DFT results

According to HSE06, CsAlF4 [P-62m] has a theoretical E$_{g}$ of 9.5 eV.

According to HSE06, the gadolinium gallium oxide Gd$_{4}$Ga$_{2}$O$_{9}$ [P2$_{1}$/c, monoclinic] has a theoretical E$_{g}$ of 5.2 eV.

At the r2SCAN+rVV10 level, intermetallic CuAg$_{7}$ [P4/mmm, tetragonal] shows a theoretical E$_{g}$ of 0.0 eV.

At the r2SCAN level, intermetallic HfNb$_{2}$Mo [Fm$\bar{3}$m, cubic] shows a theoretical E$_{g}$ of 0.0 eV.

At the HSE06 level, the strontium tantalum oxide Sr$_{4}$Ta$_{2}$O$_{9}$ [P$\bar{3}$c1, trigonal] shows a theoretical E$_{g}$ of 5.8 eV. Experiment gives Sr4Ta2O9 (cubic) a band gap of 4.81 eV (powder).

According to HSE06, SbAs$_{3}$Se$_{6}$ [P2$_{1}$/m, monoclinic] has a theoretical E$_{g}$ of 0.9 eV.

According to r2SCAN+rVV10, iron tetraphosphide (FeP$_{4}$) [C222$_{1}$, orthorhombic] has a theoretical E$_{g}$ of 1.1 eV. Measurements on FeP4 (monoclinic, P21/c) find a band gap of 0.32 eV (300 K, thermal gap, twice the resistivity activation energy, resistivity vs temperature).

According to r2SCAN, the calcium gold germanide Ca$_{3}$AuGe$_{3}$ [Pmmn, orthorhombic] has a theoretical E$_{g}$ of 0.0 eV.

According to G0W0 with spin-orbit coupling, Al$_{2}$GeS [I$\bar{4}$2d, tetragonal] has a theoretical E$_{g}$ of 2.0 eV.

At the r2SCAN level, KZnSb [P-6m2] shows a theoretical E$_{g}$ of 0.9 eV.

At the HSE06 level, NbSe$_{2}$I$_{2}$ [C2/m, monoclinic] shows a theoretical E$_{g}$ of 1.8 eV.

According to r2SCAN, AlInSeS$_{2}$ [Cc, monoclinic] has a theoretical E$_{g}$ of 2.6 eV.

At the G0W0 with spin-orbit coupling level, In$_{2}$GeTe [I$\bar{4}$2d, tetragonal] shows a theoretical E$_{g}$ of 0.3 eV.

According to HSE06+D3, zinc titanium nitride (ZnTiN$_{2}$) [Pna2$_{1}$, orthorhombic] has a theoretical E$_{g}$ of 3.6 eV.

At the HSE06 level, sillenite bismuth silicon oxide shows a theoretical E$_{g}$ of 3.6 eV. As measured, Bi12SiO20 (I23) has a band gap of 3.2 eV (single crystal).

According to DD-RSH-CAM with spin-orbit coupling, LaSbS$_{3}$ [P2$_{1}$/c, monoclinic] has a theoretical E$_{g}$ of 2.5 eV.